Calculated properties

Within r2SCAN ΔSCF, $\mathrm{Ir_{i}}$ in beta-Si$_3$N$_4$ (P6$_3$/m) (charge -3, atom: N with 4 Si at 1.80 to 1.95 Å, 2.8 Å from the defect) (remark: such values missed their lab check) is found to have a nitrogen 1s core-electron binding energy minus its value at the same site in the defect-free lattice of -2.97 eV, a N 1s core-level binding energy shift relative to the average over N sites in the perfect crystal of -2.87 eV, an initial-state N 1s binding-energy shift with respect to the corresponding site in the pristine crystal of -2.26 eV and a screening contribution to the N 1s binding-energy shift with respect to the corresponding site in the pristine crystal of -0.71 eV.